First-principles data

Compound  System  Method  Remark  Result
freestanding Hf0.5Zr0.5O2 membrane with (111) faces and 5 cation layers, derived from the monoclinic P21/c polymorph  Hf and Zr in alternate planes, with 4 HF taken up on each face per 49 Å² cell  PBEsol on r2SCAN+rVV10 geometries  not checked against measurements  surface energy γ (mean of both faces, relative to the crystal and free HF at 0 K) -0.82 J/m²; formation energy relative to monoclinic P21/c bulk and gas-phase HF at 0 K -251.5 meV per cation; adsorption energy per HF relative to the bare film (negative if favorable) -1.653 eV
a free-standing (100) film of 8 cation layers cut from antipolar orthorhombic (Pbca) ZrO2  indexed on a 10.1 × 5.3 × 5.1 Å cell, bare  r2SCAN on r2SCAN+rVV10 geometries  not checked against measurements  surface energy γ (mean of both faces) 1.88 J/m²; relative energy with the bulk monoclinic (P21/c) phase set to zero 431.4 meV per cation; total energy of the corresponding bulk phase relative to the bulk m-phase (P21/c) 39.8 meV per cation; abs. face-to-face vacuum-level offset 0.00 eV
a free-standing (-111) film of 5 cation layers cut from monoclinic (P21/c) HfO2  with 3 NH3 taken up on each face per 44 Å² cell  one-shot HSE06 on r2SCAN+rVV10 orbitals and geometries  not checked against measurements  surface energy γ (mean of both faces, relative to the crystal and free NH3 at 0 K) 0.29 J/m²; formation energy relative to monoclinic P21/c bulk and gas-phase NH3 at 0 K 79.1 meV per cation; adsorption energy per NH3 relative to the bare film (negative if favorable) -0.760 eV